When InGaAlAs3 in P3m1 is calculated with r²SCAN, the atomic volume is 25 A^3/atom.
We ran HSE on P substituting for As (site 3 of 3) in Al6As5Sb in P-4m2 (1 in 20) (remark: doubtful: it includes the strain energy of another functional's geometry) and found that its ΔE_sub is -0.1 eV.
When In4Al2B2SbAs7 in Cm is calculated with MACE-MPA-0 (machine-learned potential), the formation enthalpy is 0.0 eV per atom.
We ran HSE on a neutral vacant In site (Va(In)) in a sheet of InSbSSe2 (35-atom cell) (remark: doubtful: the cells may differ in a second way, such as a distortion that only some of them made, so their differences needn't come from the stated change) and found that its calculated widest band gap in the vicinity of the Fermi level is 0.841 eV.
When the (100) surface of BaMgBiH in P4/nmm (9.4 Å film) is calculated with PET-OMAD-S (machine-learned potential), the surface energy is 0.6 J m-2.
We ran TM on a sheet of TiSn4S8Se2 in C2/m (2 layers) and found that its calculated min. direct gap is 0.782 eV.
We ran r²SCAN on the (100) Hg3SSe2 surface in Cmc2_1 (12.8 Å film) and found that its surface energy is 0.2 J m-2.
We ran WC on neutral antisite Zr on the Hf sublattice (Zr(Hf)) in HfZrCGe in P-6m2 (32-atom cell, from the pure elements) (remark: doubtful: it includes the strain energy of another functional's geometry) and found that its E_form is 0.0 eV.
We ran DFT-LDA on a substitutional Ca impurity at the Rb site (Ca(Rb)) in RbKS in Pnma (1 in 8) (remark: doubtful) and found that its total magnetic moment per cell is 0.004 μB and its maximum local spin moment is 0.002 μB.
We ran vdW-DF-cx on the (111) Pd3Ag surface in Pm-3m (4.5 Å film) (remark: doubtful: it includes the strain energy of another functional's geometry) and found that its surface energy is 1.7 J m-2.
We ran r²SCAN on the (010) ZrTiNbN3 surface in C2/c (14.0 Å film) and found that its surface energy is 2.6 J m-2.
We ran r2SCAN+SOC on the (11-20) NbPtCu surface in P-6m2 (10.8 Å film) and found that its DOS near EF (about ±0.2 eV) is 0.792 states/eV per atom.
We ran PBEsol+DMFT on a substitutional Ta impurity at the Mo site (Ta(Mo)) in VMoO5 in P4/n (1 in 4) and found that its largest paramagnetic-state d-shell local moment at long times is 0.510 μB and its largest unscreened (instantaneous) d-shell local moment is 1.549 μB.
We ran rVV10 on SnTiNb2S8 in Cm and found that its DOS near EF (about ±0.4 eV) is 0.399 states/eV per atom.
We ran DFT-LDA on neutral antisite Te on the Ti sublattice (Te(Ti)) in half-Heusler TiFeTe (48-atom cell, from the pure elements) (remark: doubtful: it includes the strain energy of another functional's geometry) and found that its E_form is 3.5 eV.
We ran Hartree-Fock on Y3GaSe4S2 in P1 (remark: doubtful: it includes the strain energy of another functional's geometry) and found that its mixing enthalpy with respect to Cmc21 Y3GaS6 and Cmc21 Y3GaSe6 is 7.089 meV atom⁻¹.
When a (11-20) surface slab of BaMgAu2 (about 14 Å thick (on the ordered crystal's own axes), with Ag for the outermost Au) is calculated with HSE12, the work function φ is 3.1 eV.
When Fe4Rh5Zn in P4/mmm is calculated with r²SCAN, the atomic volume is 13 A^3/atom.
We ran r²SCAN on the (010) surface of Sn5S6 in C2/m (5.6 Å film) and found that its ⟨dNN⟩ is 2.618 Å, its slab thickness d between the centres of the outermost atoms is 3.858 Å and its smallest interatomic separation is 2.585 Å.
We ran HSEsol on the (001) surface of Sc6Ru5Sn in Immm (6.8 Å film) and found that its work function φ is 4.0 eV.
We ran HISS on the (100) CrSnO4 surface in I-4m2 (7.6 Å film) (remark: doubtful: this k-mesh is coarse for a metal) and found that its ionization potential (IP) is 7.8 eV.
We ran TASK on FeSeS in P2_13 (remark: doubtful: the result may owe much to the strain of another method's geometry) and found that its calculated band-gap energy is 1.1 eV.
We ran r2SCAN+SOC on the (11-20) RbBiF6 surface in R-3 (7.8 Å film) and found that its electron affinity χ is 6.2 eV.
We ran r²SCAN on a neutral vacant W site (Va(W)) in WRh5 in P-62m (36-atom cell) and found that its mean outward relaxation of the nearest neighbours around the defect is 0.011 Å and its maximum atomic displacement in the host lattice is 0.040 Å.